formula & symmetry & system & theory & computed band gap [eV] & measured \\
\hline
Al2Ta3ZrC2 & #156 & - & HISS & 0.00 & - \\
AuCaSr2(010) slab & #62 & slab thickness = 20.6 Å & HSE12s & 0.00 & - \\
Ru3GeSi2(110) slab & #123 & slab thickness = 6.2 Å & DFT-PBEsol & 0.00 & - \\
CuRh3Sc4(110) slab & #123 & slab thickness = 9.0 Å & DFT-HSE06 & 0.00 & - \\
PbCaBa(100) slab & #129 & slab thickness = 10.5 Å & GW (G0W0@r2SCAN) & 0.57 & - \\
Bi2Ba4S(010) slab & #12 & slab thickness = 9.6 Å & HISS+SOC & 0.32 & - \\
AgBa2(10-10) slab & #164 & slab thickness = 12.3 Å & DFT-HSE06 & 0.00 & - \\
AlSc3Ba6O12 & #38 & - & DFT-HSE06 & 3.22 & - \\
RhTi2Si2(100) slab & #12 & slab thickness = 8.6 Å & DFT-r2SCAN & 0.00 & - \\
W2LuYN6 & #15 & - & DFT-PBEsol & 2.17 & - \\
Pt8PdAl2 & C2/m & (100) surface, 13.3 Å film & TM & 0.00 & - \\
RuNbTa2(110) slab & #225 & slab thickness = 9.0 Å & HISS+SOC & 0.00 & - \\
GeSeS & #7 & - & HSE06+D3(BJ) & 2.53 & - \\
Zn2Rh4CdGe & #123 & - & BEEF-vdW & 0.00 & - \\
Rh2LaSi2 & #139 & - & DFT-PBEsol & 0.00 & - \\
Mo3VNb(001) slab & #63 & slab thickness = 8.8 Å & SG4 & 0.00 & - \\
BiNiLa & #216 & - & DFT-r2SCAN & 0.50 & - \\
Ir2V5Zr & #115 & - & MS2 & 0.00 & - \\
ordered MgPbTe0.25S0.75Se & #1 & - & DFT (LDA) & 0.77 & - \\
WPd4Au & Pmmm & (110) surface, 6.8 Å film & MS-PBEl & 0.00 & - \\
TbNaS2(11-20) slab & #166 & slab thickness = 7.9 Å & DFT-HSE06 & 3.23 & - \\
SnPtRuTi & #44 & - & SG4 & 0.00 & - \\
GaCuSr2(11-20) slab & #160 & slab thickness = 4.3 Å & DFT-HSE06 & 0.00 & - \\
Nb (columbium) & #66 & (001)-oriented surface, slab thickness = 7.2 Å & HSE12s+SOC & 0.00 & bulk Nb (Im-3m): band gap 0 eV (a metal, no gap) \\